CaGeOsO₅ (space group C2/c), share: 10 by HSE06 with 10% exact exchange → HSE06 band gap with 10% exact exchange 0.85 eV